DFT results

| Formula | Case | Method | Remark | Ni–Ge distance to the 4 nearest Ge neighbors [Å] |
|---|---|---|---|---|
| zinc-blende GeSi | Ni substitutional on Si, ordered structure, neutral charge state | DFT (PBEsol) | rough, as its electronic state depends on the k-points | 2.28 |